- titanium niobium aluminum carbide TiNbAlC (P6_3mc): PBE wavenumber of the lowest-lying optical phonon at the Brillouin zone centre (negative if imaginary) 86.04 1/cm
- Fe2SSe (P21/m): rVV10 (remark: doubtful) wavenumber of the lowest-lying optical phonon at the Brillouin zone centre (negative if imaginary) 102.4 1/cm
- Ti-Mn-Zn-Pb compound TiMnZnPb (Pmm2): PET-OMat-S (machine-learned potential) wavenumber of the lowest-lying optical phonon at the Brillouin zone centre (negative if imaginary) 62.31 1/cm
- Pd-Ni compound Pd3Ni (C2/c): EAM (force field) wavenumber of the lowest-lying optical phonon at the Brillouin zone centre (negative if imaginary) 83.29 1/cm
- zirconium tungsten carbide ZrWC2 (P-6m2): PBEsol wavenumber of the lowest-lying optical phonon at the Brillouin zone centre (negative if imaginary) 140.0 1/cm
- RuFe2Pd (P4/mmm): MACE-MPA-0 (machine-learned potential) (remark: not the ground state) wavenumber of the lowest-lying optical phonon at the Brillouin zone centre (negative if imaginary) 112.1 1/cm
- Al2AsSb (R3m): PBE wavenumber of the lowest-lying optical phonon at the Brillouin zone centre (negative if imaginary) 59.87 1/cm
- In3PAs2 (C2): SevenNet-l3i5+D3(BJ) (machine-learned potential) wavenumber of the lowest-lying optical phonon at the Brillouin zone centre (negative if imaginary) 52.98 1/cm
- Al2CS (R3m): PBEsol wavenumber of the lowest-lying optical phonon at the Brillouin zone centre (negative if imaginary) 91.04 1/cm
- titanium tantalum niobium carbide TiTaNbC3 (I4mm): MACE-MPA-0 (machine-learned potential) wavenumber of the lowest-lying optical phonon at the Brillouin zone centre (negative if imaginary) 144.5 1/cm
- titanium palladium silicide TiPdSi2 (Pmc2_1): PET-OMAD-S (machine-learned potential) wavenumber of the lowest-lying optical phonon at the Brillouin zone centre (negative if imaginary) 92.09 1/cm
- lithium scandium bismuth sulfide Li2ScBiS4 (C2/m): PBEsol wavenumber of the lowest-lying optical phonon at the Brillouin zone centre (negative if imaginary) 75.63 1/cm
- HfWO4 (Cmmm): CHGNet 0.3.0 (machine-learned potential) wavenumber of the lowest-lying optical phonon at the Brillouin zone centre (negative if imaginary) -386.5 1/cm
- PdNiSi (P3m1): PBEsol wavenumber of the lowest-lying optical phonon at the Brillouin zone centre (negative if imaginary) 112.8 1/cm
- aluminum gallium nitride Al5GaN6 (P31m): SevenNet-l3i5+D3(BJ) (machine-learned potential) wavenumber of the lowest-lying optical phonon at the Brillouin zone centre (negative if imaginary) 200.9 1/cm
- ordered Cd0.75Hg0.25Cl1.25Br0.75 (Cm): MACE-MPA-0+D3(BJ) (machine-learned potential) wavenumber of the lowest-lying optical phonon at the Brillouin zone centre (negative if imaginary) 27.68 1/cm
- Ti-Ga-Al compound Ti6GaAl5 (C2/m): PET-MAD-S 1.6 (machine-learned potential) wavenumber of the lowest-lying optical phonon at the Brillouin zone centre (negative if imaginary) 138.2 1/cm
- indium aluminum sulfide InAlS3 (R3c): SevenNet-0 (machine-learned potential) wavenumber of the lowest-lying optical phonon at the Brillouin zone centre (negative if imaginary) 73.09 1/cm
- Ti4CN3 (P4/mmm): PBEsol wavenumber of the lowest-lying optical phonon at the Brillouin zone centre (negative if imaginary) 202.0 1/cm
- Ag-Cu-Al compound AgCuAl3 (P3m1): EAM (force field) wavenumber of the lowest-lying optical phonon at the Brillouin zone centre (negative if imaginary) 83.82 1/cm
- In2TeS (Pmn21): PET-MAD-S 1.6 (machine-learned potential) wavenumber of the lowest-lying optical phonon at the Brillouin zone centre (negative if imaginary) 33.18 1/cm
- ordered Ta0.5Nb0.5As0.5P0.5 (Imm2): PET-OMat-S (machine-learned potential) wavenumber of the lowest-lying optical phonon at the Brillouin zone centre (negative if imaginary) 151.6 1/cm
- ordered Mg0.2Cd0.6Zn0.2Te (R3m): PBEsol wavenumber of the lowest-lying optical phonon at the Brillouin zone centre (negative if imaginary) 19.80 1/cm
- scandium aluminum nitride Sc2AlN3 (C2/m): MACE-MPA-0 (machine-learned potential) wavenumber of the lowest-lying optical phonon at the Brillouin zone centre (negative if imaginary) 64.51 1/cm